Compound	Symmetry	System	Method	Surface energy [J/m²]
rossite CaV2O6·4H2O (011)	-	top layer H, then H (out of OH), OH2 (out of O2H2), O (out of O2H2), H, O (out of OH), OH and Ca	r2SCAN	0.31
vacancy-ordered double perovskite Rb2PdCl6 (111)	-	top layer RbCl3, then Pd	r2SCAN+rVV10	0.19
RbReO4	I41/a	(101) surface, ending in Rb over O	r2SCAN	0.20
MnGe(BO3)2	R-3	(0001) surface, ending in half a plane of Mn over BO3	r2SCAN+U	1.13